When CoCO3 (R-3c) is calculated with vdW-DF2, Reuss's bound, as under hydrostatic pressure, the incompressibility is 107 GPa. Experimentally, it has a bulk modulus of 125 GPa.